vdW-DF-C09 gives Pt5Cd (P4/mmm) an electronic DOS in a window of about ±0.2 eV centered on the Fermi energy of 1.294 states/eV per atom.
HSE06 gives NiSiP (F-43m) an electronic DOS in a window of about ±0.2 eV centered on the Fermi energy of 0.380 states/eV per atom and a Fermi velocity averaged over the Fermi surface of 7.980 10⁵ m/s.
r2SCAN predicts that In4NPAs2 (R3m) has an electronic DOS in a window of about ±0.2 eV centered on the Fermi energy of 0.079 states/eV per atom.
PBEsol predicts that Ti2VSi3 (Amm2) (+1.6% biaxial strain parallel to (100), zero out-of-plane strain) has an electronic DOS in a window of about ±0.2 eV centered on the Fermi energy of 0.686 states/eV per atom, a strain energy of 7.151 meV per atom and a half-trace of the in-plane stress tensor (compression negative) of 4.953 GPa.
TPSS predicts that CdCu (P4/mmm) has an electronic DOS in a window of about ±0.2 eV centered on the Fermi energy of 0.254 states/eV per atom and a Fermi velocity averaged over the Fermi surface of 13.85 10⁵ m/s.
r2SCAN gives NbAl (P4/nmm) an electronic DOS in a window of about ±0.2 eV centered on the Fermi energy of 0.712 states/eV per atom, a Fermi velocity averaged over the Fermi surface of 4.074 10⁵ m/s, an intraband plasma frequency ωp (isotropic average) of 4.698 eV, an in-plane Drude plasma frequency of 4.941 eV, a c-axis unscreened plasma energy of 4.171 eV and a (ρλ)_avg over directions of 10.25 10⁻¹⁶ Ω m².
PBEsol predicts that Ti4ZrRh (P4/mmm) (using the Hf4ZrRh cell parameters) has an electronic DOS in a window of about ±0.2 eV centered on the Fermi energy of 1.276 states/eV per atom, an intraband plasma frequency ωp (isotropic average) of 3.067 eV, an in-plane Drude plasma frequency of 3.478 eV, a c-axis unscreened plasma energy of 2.003 eV, a (ρλ)_avg over directions of 14.13 10⁻¹⁶ Ω m² and an ab-plane ρ × λ of 11.06 10⁻¹⁶ Ω m².
r2SCAN predicts that Pt2B (P63/mmc) (+1.5% (0001) biaxial strain) has an electronic DOS in a window of about ±0.2 eV centered on the Fermi energy of 0.527 states/eV per atom, a strain energy of 5.588 meV per atom and a half-trace of the in-plane stress tensor (compression negative) of 4.651 GPa.
optB88-vdW gives W2MnSe4Te2 (P3m1) (remark: not the ground state) an electronic DOS in a window of about ±0.2 eV centered on the Fermi energy of 0.305 states/eV per atom, a spin polarisation of the electronic states near the Fermi level of -14.13 % and a maximum spin magnetic moment on a single atom of 1.773 μ_B.
optB86b-vdW gives FeB-type TiSi (Pnma) (+0.5% (001) biaxial strain) an electronic DOS in a window of about ±0.2 eV centered on the Fermi energy of 0.309 states/eV per atom, a strain energy of 0.700 meV per atom and a half-trace of the in-plane stress tensor (compression negative) of 1.575 GPa.
r2SCAN gives AlB2-type TaB2 (P6/mmm) an electronic DOS in a window of about ±0.2 eV centered on the Fermi energy of 0.337 states/eV per atom and a Fermi velocity averaged over the Fermi surface of 8.952 10⁵ m/s.
r²SCAN+rVV10 gives PdSe2F (C2221) (under uniaxial strain of +1% in the [100] direction) an electronic DOS in a window of about ±0.2 eV centered on the Fermi energy of 0.486 states/eV per atom, a strain energy of 0.218 meV per atom and a σ_uniaxial (tensile > 0) of 0.405 GPa.
PBEsol+SOC gives ScSi2 (P6/mmm) (using the YSi2 cell parameters) an electronic DOS in a window of about ±0.2 eV centered on the Fermi energy of 0.665 states/eV per atom.
LDA predicts that HfZr3O (Pm-3m) has an electronic DOS in a window of about ±0.2 eV centered on the Fermi energy of 0.744 states/eV per atom, an isotropic shear modulus μ (Hill approximation) of 72.39 GPa, a Hill-averaged Young's modulus of 186.9 GPa, a single-crystal elastic constant C11 of 227.6 GPa, a single-crystal elastic constant C12 of 110.0 GPa and a single-crystal elastic constant C44 of 83.19 GPa.
PBEsol gives MAX-phase Ti2AlN (+1% biaxial strain parallel to (0001), zero out-of-plane strain) an electronic DOS in a window of about ±0.2 eV centered on the Fermi energy of 0.472 states/eV per atom, a strain energy of 3.115 meV per atom and a half-trace of the in-plane stress tensor (compression negative) of 3.854 GPa.
r²SCAN+SOC predicts that ScTaB4 (P6/mmm) (using the ScVB4 cell parameters) has an electronic DOS in a window of about ±0.2 eV centered on the Fermi energy of 0.136 states/eV per atom.